Calculated properties

tetragonal EuIr₂Ge₂ (I4/mmm, tetragonal)
functional: PBEsol
average volume per atom: 17.9 Å³/atom